DFT results

Formula & System & Functional & Remark & Adsorption energy of the reacted state relative to the gas-phase molecule (negative if exothermic) [eV] \\
\hline
HCOOH adsorption on NH2- and H-covered Si(100)-2×1, one NH2 and one H per dimer, all NH2 on the same side of the row & coverage 0.85 per nm², reacted: 1 of its O on 1 Si, its C on 1 Si, inserted into a surface bond, and in the surface 1 Si-Si bond opened & RPBE-D3//r2SCAN+rVV10 & not checked against measurements; other products may be lower & -0.54 \\
HCl on hydroxyl-covered wurtzite ZnO (10-10) with μ1-OH, bridging OH and H2O densities of 3.0, 3.0 and 3.0 nm⁻², respectively & coverage 0.75 per nm², reacted: split into Cl (unbound) and H (on O), 1 Cl-H bond opened & r2SCAN+rVV10 & not checked against measurements; other products may be lower & -1.22 \\
SiH3(NMe2) adsorbed on bare β-Ga2O3(010) & coverage 0.73 per nm², reacted: split into SiC2H8N (on Ga and O) and H (on Ga), 1 Si-H bond opened & HSE06-D3//r2SCAN+rVV10 & not checked against measurements; the surface is metastable, as it has a lower form; other products may be lower & -3.78 \\
HCOOH on an AlN(0001) slab with NH2 on three out of four top Al atoms and NH3 on the others & coverage 1.00 per nm², reacted: split into CHO2 (unbound) and H (on N), 1 O-H bond opened & rev-vdW-DF2//r2SCAN+rVV10 & not checked against measurements; the slab has an unscreened polarization field; other products may be lower & -0.87 \\
O3 adsorbed on amorphous SiO2 with 2.1 OSiMe3 and 2.1 OH per nm² & coverage 0.69 per nm², reacted: CH3O3 (with CH3 from the surface, on Si) & RPBE-D3//r2SCAN+rVV10 & not checked against measurements; one small patch, and a learned potential made the glass; the surface is metastable, as it has a lower form; other products may be lower & -2.46 \\
CO adsorption complex on Si0.5Ge0.5(100)-(2x1) at an hydrogen coverage of one atom per dimer atom & coverage 0.82 per nm², reacted: its C on 1 Ge and 1 Si, inserted into a surface bond, and in the surface 1 Ge-Si bond opened & rev-vdW-DF2//r2SCAN+rVV10 & not checked against measurements; one random arrangement of the alloy; other products may be lower & -0.25 \\
H2S adsorbed on bare GaN(10-10) & coverage 1.01 per nm², reacted: split into SH (on Ga) and H (on N), 1 S-H bond opened & ωB97M-V//r2SCAN+rVV10 & not checked against measurements & -2.80 \\
H2O2 adsorbed on bare TiSi2(001), Strukturbericht type C54 & coverage 0.64 per nm², reacted: split into OH (on Ti) and OH (on Si and Ti), 1 O-O bond opened & r2SCAN+rVV10 & not checked against measurements; the thin slab distorts; the surface is metastable, as it has a lower form; other products may be lower & -6.66 \\
Cl2 adsorbed on bare Ta(110) & coverage 0.81 per nm², reacted: split into 2 × Cl (on Ta), 1 Cl-Cl bond opened & RPBE & the same calculation in r2SCAN+rVV10 missed its lab check & -5.88 \\
SiH3(NiPr2) adsorbed on the clean Ir(111) surface & coverage 0.98 per nm², reacted: split into SiC6H14N (on Ir) and 3 × H (on Ir), 3 Si-H bonds opened & vdW-DF2 & the same calculation in r2SCAN+rVV10 missed its lab check; other products may be lower & -2.39 \\
Cl2 adsorbed on a bare amorphous InGaZnO4 slab & coverage 0.86 per nm², reacted: split into Cl (on Zn) and Cl (on O and Zn), 1 Cl-Cl bond opened & r2SCAN+rVV10 & not checked against measurements; one small patch, and a learned potential made the glass; other products may be lower & -1.80 \\
WF6 adsorbed at the bare (0001) face of α-Al2O3 & coverage 0.73 per nm², reacted: split into WF4 (on Al and O) and 2 × F (on Al), 2 W-F bonds opened & r2SCAN+rVV10 & not checked against measurements; other products may be lower & -3.83 \\
θ-TaN(0001) with a full layer of NH in the next N sites and adsorbed F2 & coverage 1.12 per nm², reacted: split into 2 × F (on Ta), 1 F-F bond opened & RPBE & not checked against measurements; an idealized termination & -6.61 \\
WCl6 bound to hydroxylated monoclinic HfO2(-111), areal OH densities: terminal 2.3/nm², bridging 2.3/nm² & coverage 0.76 per nm², reacted: split into WCl5 (on Hf and O) and Cl (on Hf), 1 W-Cl bond opened & r2SCAN+rVV10 & not checked against measurements; other products may be lower & -3.24 \\
methanol/Ti(0001) adsorption system with a clean substrate surface & coverage 0.84 per nm², reacted: split into CH3O (on Ti) and H (on Ti), 1 O-H bond opened & RPBE & the same calculation in r2SCAN+rVV10 missed its lab check; the slab's magnetism is unchecked; other products may be lower & -3.02 \\
adsorption structure of H2O2 on bare, non-hydroxylated m-ZrO2(-111) & coverage 0.75 per nm², reacted: split into O2H (on Zr) and H (on O), 1 O-H bond opened & rev-vdW-DF2//r2SCAN+rVV10 & other products may be lower & -1.92 \\
H2O2 adsorbed on the clean Mo(110) surface & coverage 0.89 per nm², reacted: split into 2 × OH (on Mo), 1 O-O bond opened & r2SCAN+rVV10 & this method missed its lab check & -6.78 \\
Br2 adsorbed on the clean Ru(0001) surface & coverage 0.99 per nm², reacted: split into 2 × Br (on Ru), 1 Br-Br bond opened & RPBE & the same calculation in r2SCAN+rVV10 missed its lab check & -4.09 \\
NF3 adsorbed on hydroxylated anatase TiO2(001), with 4.7 terminal OH per nm² & coverage 0.78 per nm², reacted: split into NO (with O from the surface, unbound) and 3 × F (on Ti), 3 F-N bonds opened & RPBE-D3//r2SCAN+rVV10 & not checked against measurements; the real surface's reconstruction is left out; other products may be lower & -3.86 \\
GaMe3 adsorbed on bare bixbyite In2O3(111) & coverage 0.56 per nm², reacted: split into GaC2H6 (on O) and CH3 (on O), 1 Ga-C bond opened & rev-vdW-DF2//r2SCAN+rVV10 & not checked against measurements; electrons probably enter the slab's conduction band, so it's sensitive to the cell and method; other products may be lower & -2.43 \\
GeH4 on the bare p(2×2)-reconstructed Ge(100) surface with buckled dimers & coverage 0.78 per nm², reacted: split into GeH3 (on Ge) and H (on Ge), 1 Ge-H bond opened & rev-vdW-DF2//r2SCAN+rVV10 & the same calculation in r2SCAN+rVV10 missed its lab check; other products may be lower & -1.05 \\
B2H6/RuAl(110), clean surface & coverage 1.00 per nm², reacted: split into B2H4 (on Ru) and 2 × H (on Ru), 3 B-H bonds opened & vdW-DF2 & the same calculation in r2SCAN+rVV10 missed its lab check; other products may be lower & -1.25 \\
SnCl4 adsorbed on bare W(110) & coverage 0.88 per nm², reacted: split into Sn (on W) and 4 × Cl (on W), 4 Sn-Cl bonds opened & r2SCAN+rVV10 & this method missed its lab check & -8.15 \\
SnCl4 adsorbed on bare CoSi2(111), ending in a Si-Co-Si trilayer & coverage 0.91 per nm², reacted: split into SnCl2 (on Co and Si) and 2 × Cl (on Co and Si), 2 Sn-Cl bonds opened & rev-vdW-DF2 & not checked against measurements; other products may be lower & -3.09 \\
B2H6 adsorbed on the clean Ni(111) surface & coverage 1.20 per nm², reacted: split into B2H5 (on Ni) and H (on Ni), 2 B-H bonds opened & RPBE & the same calculation in r2SCAN+rVV10 missed its lab check; other products may be lower & -1.34 \\
ClF3 adsorbed at the bare TiN(111) surface terminated by Ti atoms & coverage 1.08 per nm², reacted: split into Cl (on Ti) and 3 × F (on Ti), 3 Cl-F bonds opened & r2SCAN+rVV10 & this method missed its lab check; may include a change of the slab's magnetic state; the slab's magnetism is unchecked; the slab's magnetism is probably much exaggerated & -18.74 \\
Mo(NtBu)2(NMe2)2 adsorbed on bare RuO2(110) & coverage 0.85 per nm², reacted: split into MoC10H24N3 (on O and Ru) and C2H6N (on Ru), 1 Mo-N bond opened & vdW-DF2 & the same calculation in r2SCAN+rVV10 missed its lab check; other products may be lower & -3.39 \\
EtSH adsorbed on fluorinated bixbyite Y2O3(111), with 3.1 bridging F per nm² & coverage 0.52 per nm², reacted: split into C2H5S (on Y) and H (on O), 1 S-H bond opened & RPBE-D3//r2SCAN+rVV10 & not checked against measurements; other products may be lower & -1.61 \\